Simulation summary

Within r2SCAN ΔSCF on r2SCAN+rVV10 geometries, a surface W atom (bonded to H and 10 W; level with the adsorbate-free surface's top heavy atom; one of 3 alike) beside reacted Ta(NMe2)5 (split into C8H24N4Ta (on W) and C2H6N (on W)) on bare W(110) (coverage 0.88 per nm²) (remark: its lab check passed, but had no case like this; other products may be lower) is found to have a W 4f7/2 core-level binding energy relative to EF (calibrated against one experimental peak) of 31.09 eV, a W 4f7/2 binding energy shift relative to the substrate peak of -0.30 eV, an initial-state W 4f7/2 chemical shift referenced to the substrate signal of -0.15 eV and a final-state relaxation term in BE(W 4f7/2) − BE(substrate W 4f7/2) of -0.15 eV.